Compound, System, Theory, Remark, "Energy change from the stoichiometric interface (relative to F2 at 0 K, uncorrected) [eV per F added]"
short-circuited W(110)/Hf0.5Zr0.5O2(001)/W(110) capacitor with a polar Pca2_1 film, "film: ordered alloy of 8 cation planes, electrodes: bcc W strained to the film, interfaces: abrupt, single domain, P reference: cubic fluorite, added F at top interface: 1/2 per outermost cation, P direction: toward top interface", LDA on r²SCAN+rVV10 geometries, not checked against measurements; includes any change in the interface's reconstruction, -4.28
short-circuited Ru(0001)/Hf0.5Zr0.5O2(111)/Ru(0001) capacitor with a polar Pca2_1 film, "thickness: 6 cation planes, alloy: ordered, electrodes: hcp Ru strained to the film, model: abrupt single-domain, P reference: cubic fluorite, top interface: +1/2 F per outermost cation, P direction: bottom to top", RPBE on r²SCAN+rVV10 geometries, not checked against measurements; includes any change in the interface's reconstruction, -3.11